## unpassivated silicon (100) in the p(2×2) tilted-dimer structure, surface Si atom (bonded to 3 Si, and to Cl of the adsorbate; 0.4 Å below the adsorbate-free surface's top heavy atom; one of 4 alike) beside reacted GeCl4 (split into Cl2Ge (on Si) and 2 × Cl (on Si)), coverage 0.85 per nm²
PBEsol ΔSCF on r2SCAN+rVV10 geometries results
remark: its lab check passed, but had no case like this; other products may be lower
silicon 2p3/2 ionisation energy referred to the adsorbate-free surface's vacuum level after calibration against a single measured line: 105.04 eV
XPS chemical shift of Si 2p3/2 from the substrate component: 0.70 eV

## bare NiSi(010), in the setting Pnma, whose b is the shortest axis, surface Si atom (bonded to 4 Ni and Si, and to O of the adsorbate; 0.1 Å above the adsorbate-free surface's top heavy atom; one of 2 alike) beside reacted EtCOOH (split into C3H5O (on Ni and Si) and OH (on Si)), coverage 0.89 per nm²
PBEsol ΔSCF on r2SCAN+rVV10 geometries results
remark: its lab check passed, but had no case like this; the thin slab distorts; the surface is metastable, as it has a lower form; other products may be lower
Si 2p3/2 core-level binding energy relative to E_F (calibrated against one experimental peak): 99.88 eV
XPS chemical shift of Si 2p3/2 from the substrate component: 0.11 eV

## low-cristobalite SiO2(101) covered with OCH3 at an areal density of 4.9 nm⁻², surface Si atom (bonded to 4 O; 3.3 Å below the surface's top heavy atom; one of 4 alike)
HSE06 ΔSCF on r2SCAN+rVV10 geometries results
remark: its lab check passed, but had no case like this
Si 2p3/2 core ionization energy (vacuum-level reference, calibrated using one measured peak): 107.63 eV

## pristine CoSi2(111) terminated by a complete Si–Co–Si triple layer, surface Si atom (bonded to 3 Co and 3 Si, and to Cl of the adsorbate; 0.1 Å below the adsorbate-free surface's top heavy atom) beside reacted GeCl4 (split into Cl3Ge (on Co and Si) and Cl (on Co and Si)), coverage 0.91 per nm²
RPBE ΔSCF on r2SCAN+rVV10 geometries results
remark: its lab check passed, but had no case like this; other products may be lower
Si 2p3/2 core-level binding energy relative to E_F (calibrated against one experimental peak): 99.64 eV
XPS chemical shift of Si 2p3/2 from the substrate component: 0.15 eV

## H:Si0.5Ge0.5(100)-(2×1) with both atoms of every dimer singly H-terminated, surface Si atom (bonded to Si and Ge, and to 2 F of the adsorbate; 0.6 Å below the adsorbate-free surface's top heavy atom) beside reacted ClF3 (split into Cl (on Si) and 3 × F (on Si)), coverage 0.82 per nm²
PBEsol ΔSCF on r2SCAN+rVV10 geometries results
remark: one random arrangement of the alloy; other products may be lower
silicon 2p3/2 ionisation energy referred to the adsorbate-free surface's vacuum level after calibration against a single measured line: 106.02 eV
XPS chemical shift of Si 2p3/2 from the substrate component: 1.93 eV

## (0001) surface of β-Si3N4 with NH2 and NH coverages of 6.0 and 6.0 nm⁻², Si atom (in Cl2Si; bonded to 2 Cl, and to N of the surface) of the adsorbed product of the step N-SiCl3* + H → N-SiCl2* + HCl (earlier: SiCl4 binds at N-H and loses Cl as HCl), coverage 0.67 per nm²
PBEsol ΔSCF on r2SCAN+rVV10 geometries results
remark: its lab check passed, but had no case like this; the product may have lower forms; less sure, as electrons probably drifted into a level that the hole pulls down
silicon 2p3/2 ionisation energy referred to the adsorbate-free surface's vacuum level after calibration against a single measured line: 106.09 eV
XPS chemical shift of Si 2p3/2 from the substrate component: 1.54 eV

## clean (001)-oriented C54 TiSi2 surface, surface Si atom (bonded to 2 Si and 4 Ti; 0.1 Å below the surface's top heavy atom; one of 16 alike)
PBEsol ΔSCF on r2SCAN+rVV10 geometries results
remark: its lab check passed, but had no case like this; the thin slab distorts; the surface is metastable, as it has a lower form
Si 2p3/2 core-level binding energy relative to E_F (calibrated against one experimental peak): 99.27 eV
XPS chemical shift of Si 2p3/2 from the substrate component: 0.11 eV